Simulation summary

r2SCAN ΔSCF on r2SCAN+rVV10 geometries gives a surface Ta atom (bonded to 10 Ta, and to N of the adsorbate; 0.2 Å above the adsorbate-free surface's top heavy atom; one of 2 alike) beside intact adsorbed HfCp(NMe2)3 on clean Ta(110) surface (adsorption density 0.81 nm⁻²) (remark: its lab check passed, but had no case like this; partly dissociated, with a bond stretched by over 18%) a Ta 4f7/2 core-level binding energy relative to E_F (calibrated against one experimental peak) of 21.98 eV, a ΔE_B(Ta 4f7/2) relative to the substrate line of 0.42 eV, an initial-state contribution to the substrate-referenced tantalum 4f7/2 binding-energy shift of 0.48 eV and a final-state component of the Ta 4f7/2 CLS (referenced to the substrate line) of -0.06 eV.